DFT results

Compound; Symmetry; System; Theory; Result
GeSc2S4; I-4m2; -; DFT-PBE; me* 0.49 m₀
HfTa2Nb3C6; Cm; -3% biaxial strain in the (100) plane; DFT-PBEsol; "near-Fermi-level density of states (DOS, window half-width ≈ 0.4 eV) 0.316 states/eV per atom; strain energy 41.50 meV per atom; avg. in-plane stress (+ = tension) -20.56 GPa"